[PBEsol] Ge2SiN4 (space group P21/m, #11), point defect Al(Ge) (site 2 of 2), 1 of 8 replaced (remark: doubtful): net μ_spin per cell = 0.487 Bohr magnetons, maximum local spin moment = 0.127 Bohr magnetons
[PBEsol] hcp aluminum (space group P63/mmc, #194), neutral point defect Vac(Al), 48-atom supercell, elemental reference states: formation energy = 0.65 eV [experimental value: Al (Fm-3m): vacancy formation energy = 0.66 eV (recommended monovacancy formation enthalpy)]
[PBE] Mn2Fe2Ni3Pt9 (space group I4/mmm): volumetric mass density = 15.74 g/cc, nearest-neighbor distance averaged over all atoms = 2.671 Å, lattice constant a = 5.493 Å, cell parameter along the c axis = 15.06 Å, average distance between Ni and its 12 nearest neighbours = 2.705 Å, average distance between Pt and its 12 nearest neighbours = 2.723 Å
[MACE-MPA-0 (machine-learned potential)] ordered InP0.25As0.5Sb0.25 (space group Pmm2, #25), neutral point defect P(Sb), 32-atom supercell, elemental reference states: formation energy = -0.22 eV
[SevenNet-l3i5+D3(BJ) (machine-learned potential)] ordered GeSn0.5Si1.5N4 (space group Pm, #6): E_f = -0.55 eV/atom
[PBE] ordered Ge1.5Sn1.5P3N (space group P-6, #174): atomic volume = 23.4 Å³/atom
[r²SCAN+rVV10] Ta3GeSi5 (space group C2, #5), neutral point defect Si(Ta) (10-fold site), 27-atom supercell, elemental reference states (remark: doubtful: it includes the strain energy of another functional's geometry): formation energy = 4.52 eV
[PBE+D3(BJ)] BiSb3Te6 (space group Cm, #8), neutral point defect Te(Sb) (site 2 of 3), supercell size: 30 atoms: mean outward displacement of first-shell atoms from the defect site = 0.026 Å, displacement d_max of the most displaced host atom = 0.148 Å
[MACE-MPA-0 (machine-learned potential)] nickel (space group Fm-3m, #225): modulus of rigidity (Hill average) = 94.93 GPa, Hill Young's modulus EH = 248.4 GPa, c11 = 290.1 GPa, c12 = 179.1 GPa, c44 = 136.0 GPa [experimental value: shear modulus = 76 GPa (electroformed), Young's modulus = 200 GPa (fcc), C11 = 250 GPa (rounded values), C12 = 154.9 GPa (fcc, 298 K), C44 = 125 GPa (cubic, single crystal, 298 K)]
[PET-OMat-S (machine-learned potential)] ordered In0.625Ga0.375Te (space group C2, #5): E_f = -0.29 eV/atom
[PBE+D3(BJ)] Ga2TeSe (space group P3m1): c13 = 12.19 GPa, c33 = 34.21 GPa, c44 = 10.82 GPa, ν_VRH = 0.241
[rev-vdW-DF2] ordered NiS0.5Se0.5 (space group P4mm, #99), nanosheet, 2-layer slab: nearest-neighbor distance averaged over all atoms = 2.237 Å, vertical height h between the lowest and highest atoms = 7.359 Å, mean interlayer d-spacing = 4.825 Å